reaction CH3OH* → CH3* + OH* on Ru(0001) precovered with 1.3 (EtCp) per nm², slab area 1.59 × 10⁻¹⁴ cm² per cell
functional: optB88-vdW//rev-vdW-DF2
remark: not checked against measurements
reaction energy at infinite separation of the adsorbed species: -0.76 eV